Computed values

Compound; System; Method; Remark; log₁₀ of the equilibrium fractional surface coverage of the undissociated molecule at 250 °C, reactions excluded
a-SiO₂ (4.1 OH/nm²); "Mo(CO)6 adsorbed on a full inhibitor layer of trimethoxy(phenyl)silane (bound by SiPh(OMe)3 + H* → SiC8H11O2* + CH4O; 2.1 per nm²), less one molecule per cell,, 1.45 nm² surface unit cell, gas-phase pressure of 10 Pa"; transition-state theory on HSE06-D3(BJ)//r²SCAN+rVV10; "not checked against measurements; one patch of a glass that a learned potential made; the reference layer relaxed to a lower form; the slab has a lower form; with estimated vibrations"; -4.8